Simulation summary

At the r²SCAN+rVV10 level, an isolated H adatom on Os(0001) shows a distance to the nearest Os atom (at the easiest hop's saddle) of 1.84 Å, a height above the clean surface's outermost atom (at the easiest hop's saddle) of 1.22 Å, a Bader charge (at the easiest hop's saddle) of -0.23 e and a magnitude of its Hirshfeld spin moment (at the easiest hop's saddle) of 0.00 μB.
According to r²SCAN+rVV10, NO adsorbed on α-cristobalite SiO2(101) with 4.9 Si-CH3 per nm² (adsorbed as the whole molecule, 0.61 per square nanometre) (remark: at best metastable, as a reacted form is lower in r2SCAN+rVV10) has a deformation energy of the surface of 0.00 eV, a deformation energy of the adsorbate of 0.00 eV, an interaction energy of the deformed adsorbate and surface of -0.16 eV, a nonlocal dispersion term of the adsorption energy of -0.10 eV, a zero-point energy change on adsorption of 0.02 eV and a highest harmonic wavenumber of the adsorbate of 1948 cm-1.